DFT results

We ran r2SCAN on Au1 Nb1 Pd1 (Pnma) and found that its bare intraband plasma frequency ħω_p is 4.95 eV, its smallest principal value of unscreened ħω_p is 3.23 eV, its lowest volume plasmon energy Ep is 11.68 eV, its −ε1/ε2 at 633 nm is 0.14, its total solar absorptance of an opaque surface is 41 % and its visible transmittance T_vis at a film thickness of 10 nm is 23 %. We ran r2SCAN on ScNi4Ga (F-43m) and found that its bare intraband plasma frequency ħω_p is 3.59 eV, its lowest volume plasmon energy Ep is 14.27 eV, its −ε1/ε2 at 633 nm is 0.36, its total solar absorptance of an opaque surface is 38 %, its visible transmittance T_vis at a film thickness of 10 nm is 29 % and its average interband contribution to Im(ε) in the 800–2500 nm range is 54. When Mg1 Ni1 Rh2 (I-4m2) is calculated with r2SCAN, the bare intraband plasma frequency ħω_p is 3.50 eV, the smallest principal value of unscreened ħω_p is 2.90 eV, the −ε1/ε2 at 633 nm is 0.23, the total solar absorptance of an opaque surface is 31 %, the visible transmittance T_vis at a film thickness of 10 nm is 14 % and the hyperbolic window width is 0.00 eV. When Ag1 Au1 Zr1 (Imm2) is calculated with r2SCAN, the bare intraband plasma frequency ħω_p is 4.13 eV, the smallest principal value of unscreened ħω_p is 3.13 eV, the lowest volume plasmon energy Ep is 11.05 eV, the total solar absorptance of an opaque surface is 46 %, the visible transmittance T_vis at a film thickness of 10 nm is 21 % and the hyperbolic window width is 0.11 eV. When Ga3 Mg1 Y4 (P4/mmm) is calculated with r2SCAN, the bare intraband plasma frequency ħω_p is 3.44 eV, the lowest volume plasmon energy Ep is 13.26 eV, the −ε1/ε2 at 633 nm is 0.01, the total solar absorptance of an opaque surface is 43 %, the visible transmittance T_vis at a film thickness of 10 nm is 18 % and the hyperbolic window width is 0.00 eV. We ran r2SCAN on As1 P3 Sc4 (Cmmm) and found that its bare intraband plasma frequency ħω_p is 2.57 eV, its lowest volume plasmon energy Ep is 0.65 eV, its spectral width of the transmission window above the plasmon is 0.00 eV, its total solar absorptance of an opaque surface is 58 %, its visible transmittance T_vis at a film thickness of 10 nm is 32 % and its hyperbolic window width is 0.00 eV. When La1 Sr1 Zn4 (P6/mmm) is calculated with r2SCAN, the bare intraband plasma frequency ħω_p is 3.99 eV, the smallest principal value of unscreened ħω_p is 2.85 eV, the lowest volume plasmon energy Ep is 11.71 eV, the −ε1/ε2 at 633 nm is 0.33, the total solar absorptance of an opaque surface is 40 % and the visible transmittance T_vis at a film thickness of 10 nm is 33 %. We ran r2SCAN on C2 N1 V8 (C2/m) and found that its bare intraband plasma frequency ħω_p is 3.09 eV, its smallest principal value of unscreened ħω_p is 2.84 eV, its lowest volume plasmon energy Ep is 14.71 eV, its total solar absorptance of an opaque surface is 40 %, its visible transmittance T_vis at a film thickness of 10 nm is 17 % and its hyperbolic window width is 0.00 eV. When Au1 Rh2 Y2 (P4/mbm) is calculated with r2SCAN, the bare intraband plasma frequency ħω_p is 3.73 eV, the smallest principal value of unscreened ħω_p is 3.49 eV, the lowest volume plasmon energy Ep is 11.52 eV, the −ε1/ε2 at 633 nm is 0.03, the total solar absorptance of an opaque surface is 43 % and the visible transmittance T_vis at a film thickness of 10 nm is 19 %. We ran r2SCAN on Ca1 Pd6 Pt3 Sr2 (R-3m) and found that its bare intraband plasma frequency ħω_p is 2.76 eV, its smallest principal value of unscreened ħω_p is 2.45 eV, its lowest volume plasmon energy Ep is 9.09 eV, its −ε1/ε2 at 633 nm is 0.30, its total solar absorptance of an opaque surface is 39 % and its visible transmittance T_vis at a film thickness of 10 nm is 26 %. When Ag3 Al2 Y1 (Cmcm) is calculated with r2SCAN, the bare intraband plasma frequency ħω_p is 4.20 eV, the smallest principal value of unscreened ħω_p is 3.95 eV, the lowest volume plasmon energy Ep is 11.49 eV, the −ε1/ε2 at 633 nm is 0.23, the total solar absorptance of an opaque surface is 38 % and the visible transmittance T_vis at a film thickness of 10 nm is 26 %. We ran r2SCAN on Au1 C1 Hf1 Ti2 (P4/mmm) and found that its bare intraband plasma frequency ħω_p is 2.76 eV, its smallest principal value of unscreened ħω_p is 2.51 eV, its lowest volume plasmon energy Ep is 13.69 eV, its total solar absorptance of an opaque surface is 50 %, its visible transmittance T_vis at a film thickness of 10 nm is 22 % and its hyperbolic window width is 0.00 eV.